N12 gives Rh5Sb3 [Cmmm] a formation energy per atom of -0.43 eV atom⁻¹.
r2SCAN+D3(BJ)-ATM predicts that NbSbP2O10 [#99] (remark: doubtful: it includes the strain energy of another functional's geometry) has a formation energy per atom of -2.31 eV atom⁻¹.
MACE-MPA-0+D3(BJ) (machine-learned potential) gives AlSBr [#31] a formation energy per atom of -1.27 eV atom⁻¹.
HSE06 gives stannite Cu2HgSiTe4 [I-42m] a formation energy per atom of -0.24 eV atom⁻¹.
SCAN predicts that ordered Zn0.75Cd0.25S0.25Se0.5Te0.25 [#6] (remark: doubtful: it includes the strain energy of another functional's geometry) has a formation energy per atom of -0.66 eV atom⁻¹.
MS-B86bl predicts that Au2GeTe3 [#44] (remark: doubtful: it includes the strain energy of another functional's geometry) has a formation energy per atom of -0.06 eV atom⁻¹.
TM gives LiAg3I4 [#121] (remark: doubtful: it includes the strain energy of another functional's geometry) a formation energy per atom of -0.53 eV atom⁻¹.
LDA gives ordered Al2S2Te0.5Se0.5 [#44] (remark: doubtful: it includes the strain energy of another functional's geometry) a formation energy per atom of -0.97 eV atom⁻¹.
PET-MAD-S 1.6 (machine-learned potential) predicts that AgCd2InS4 [I-42m] has a formation energy per atom of -0.71 eV atom⁻¹.
HSE06 predicts that Sc2AsS [#194] (remark: doubtful: it includes the strain energy of another functional's geometry) has a formation energy per atom of -1.81 eV atom⁻¹.
PBEsol predicts that TiCu2Sn [#123] has a formation energy per atom of -0.16 eV atom⁻¹.
mBEEF predicts that WNi [#63] has a formation energy per atom of 0.04 eV atom⁻¹.
RPA@r2SCAN gives NbRuNiAl [#119] a formation energy per atom of -0.45 eV atom⁻¹.
r2SCAN+D3(BJ) predicts that ordered Ba0.25Sr0.75O2 [#71] (remark: doubtful: it includes the strain energy of another functional's geometry) has a formation energy per atom of -2.13 eV atom⁻¹.
rev-vdW-DF2 predicts that TaPtAl [#74] (remark: doubtful: it includes the strain energy of another functional's geometry) has a formation energy per atom of -0.66 eV atom⁻¹.
r2SCAN gives TiAl2 [#63] a formation energy per atom of -0.38 eV atom⁻¹.